Simulation summary

Compound  Case  Method  Remark  Thermochemical onset at 0 K [eV]
the gas-phase dissociative electron attachment e⁻ + Mo(NtBu)Me → Mo(NtBu)⁻ + CH3  -  r2SCAN-D4//ωB97X-D3(BJ)  not checked against measurements  2.11
the gas-phase dissociative electron attachment e⁻ + CaH2 → CaH⁻ + H  -  r2SCAN-D4//ωB97X-D3(BJ)  not checked against measurements  1.71
gas-phase dissociative electron attachment e⁻ + Ni(acac) → Ni⁻ + acac  acac: acetylacetonato  PBE0-D3(BJ)//ωB97X-D3(BJ)  not checked against measurements  2.90
gas-phase dissociative ionization e⁻ + ZrCp(OH) → Zr(OH) + Cp⁺ + 2 e⁻  -  CCSD(T)//ωB97X-D3(BJ)  not checked against measurements  12.93
electron-attachment-induced fragmentation of vapor-phase MoCl6 into MoCl5⁻ and neutral Cl  -  B2GP-PLYP-D3(BJ)//ωB97X-D3(BJ)  not checked against measurements  -2.38
gas-phase dissociative ionization e⁻ + SiF2(OMe) → SiF(OMe) + F⁺ + 2 e⁻  -  CCSD(T)//ωB97X-D3(BJ)  not checked against measurements  21.80
ion-pair production in the gas phase (e + InCl(AsH3) → In(AsH3)⁺ + Cl⁻ + e)  -  PBE0-D3(BJ)//ωB97X-D3(BJ)  not checked against measurements  6.18
electron-attachment-induced fragmentation of vapor-phase AsFCl into AsF⁻ and neutral Cl  -  PBE0-D3(BJ)//ωB97X-D3(BJ)  not checked against measurements  2.37
gas-phase dissociative electron attachment e⁻ + Ga(vinyl) → Ga⁻ + C2H3  -  ωB97M-V//ωB97X-D3(BJ)  not checked against measurements; an atom's spin-orbit lowering may be too small  2.86
the gas-phase dissociative electron attachment e⁻ + InH(OH) → InH⁻ + OH  -  PBE0-D3(BJ)//ωB97X-D3(BJ)  not checked against measurements  2.02
reaction Zr(SH)3(g) + e⁻ → Zr(SH)2⁺(g) + SH⁻(g) + e⁻  -  CCSD(T)//ωB97X-D3(BJ)  not checked against measurements  8.61
electron-impact polar dissociation of NO gas to O⁻ + N⁺  -  ωB97M-V//ωB97X-D3(BJ)  not checked against measurements  19.62
H⁻ production by DEA to gas-phase SnHF with SnF as the neutral fragment  -  ωB97M-V//ωB97X-D3(BJ)  not checked against measurements  1.78
H⁺ fragment ion production via e⁻ + YH3 → YH2 + H⁺ + 2e⁻ in the gas phase  -  B2GP-PLYP-D3(BJ)//ωB97X-D3(BJ)  not checked against measurements  16.54
reaction AlH2(OH)(g) + e⁻ → AlH2⁺(g) + OH⁻(g) + e⁻  -  CCSD(T)//ωB97X-D3(BJ)  not checked against measurements  10.90
gas-phase dissociative ionization e⁻ + BCl3(thf) → BCl2(thf)⁺ + Cl + 2 e⁻  thf: tetrahydrofuran  PBE0-D3(BJ)//ωB97X-D3(BJ)  not checked against measurements  9.82
gas-phase dissociative ionization e⁻ + BMe2(OH2) → BMe2⁺ + H2O + 2 e⁻  -  B2GP-PLYP-D3(BJ)//ωB97X-D3(BJ)  not checked against measurements  6.14
gas-phase DEA reaction e⁻ + CrO → Cr + O⁻  -  CCSD(T)//ωB97X-D3(BJ)  not checked against measurements; some of this molecule's thresholds have a large triples correction  3.19
gas-phase dipolar dissociation e⁻ + FeBr(CO)4 → FeBr(CO)3⁻ + CO⁺ + e⁻  -  ωB97M-V//ωB97X-D3(BJ)  not checked against measurements; the double hybrid and the other functionals disagree  12.58
gas-phase dissociative electron capture by [CuF]2 to give CuF and the CuF⁻ anion  -  B2GP-PLYP-D3(BJ)//ωB97X-D3(BJ)  not checked against measurements  0.66
electron-attachment-induced fragmentation of vapor-phase GeH2FCl into GeHFCl⁻ and neutral H  -  B2GP-PLYP-D3(BJ)//ωB97X-D3(BJ)  not checked against measurements  0.62
gas-phase dissociative ionization e⁻ + Mo(PhEt)(CO) → Mo(PhEt)⁺ + CO + 2 e⁻  PhEt: ethylbenzene  B2GP-PLYP-D3(BJ)//ωB97X-D3(BJ)  not checked against measurements  7.98
gas-phase electron-impact dissociative ionization e + NbCl5(NH3) → NbCl5⁺ + NH3 + 2e  -  PBE0-D3(BJ)//ωB97X-D3(BJ)  not checked against measurements  11.11
gas-phase dissociative electron attachment e⁻ + Rh(NMe2)2 → Rh(NMe2) + NMe2⁻  -  PBE0-D3(BJ)//ωB97X-D3(BJ)  not checked against measurements  2.20
the gas-phase ion-pair formation e⁻ + AlMe2(O2CH) → AlMe2⁺ + O2CH⁻ + e⁻  -  r2SCAN-D4//ωB97X-D3(BJ)  not checked against measurements  8.72
the gas-phase ion-pair formation e⁻ + AlMe2I → AlMeI⁺ + CH3⁻ + e⁻  -  PBE0-D3(BJ)//ωB97X-D3(BJ)  not checked against measurements  10.18
ion-pair production in the gas phase (e + HfF2(NH2) → HfF(NH2)⁺ + F⁻ + e)  -  PBE0-D3(BJ)//ωB97X-D3(BJ)  not checked against measurements  10.29
electron-attachment-induced fragmentation of vapor-phase SbOBr3 into SbBr3⁻ and neutral O  -  B2GP-PLYP-D3(BJ)//ωB97X-D3(BJ)  not checked against measurements  0.38
ion-pair production in the gas phase (e + IrOF → IrO⁺ + F⁻ + e)  -  PBE0-D3(BJ)//ωB97X-D3(BJ)  not checked against measurements  11.06
gas-phase dissociative ionization e⁻ + Ni(CO)2(CNMe) → Ni(CO)2⁺ + CNMe + 2 e⁻  CNMe: methyl isocyanide  B2GP-PLYP-D3(BJ)//ωB97X-D3(BJ)  not checked against measurements; the double hybrid and the other functionals disagree  10.93
gas-phase dissociative electron attachment e⁻ + c-C4H7F → C4H7 (SMILES [CH]1CCC1) + F⁻  parent molecule: fluorocyclobutane  ωB97M-V//ωB97X-D3(BJ)  not checked against measurements  1.65
gas-phase dissociative electron attachment e⁻ + aniline → C6H6N⁻ (SMILES [NH]c1ccccc1) + H  -  CCSD(T)//ωB97X-D3(BJ)  not checked against measurements  2.26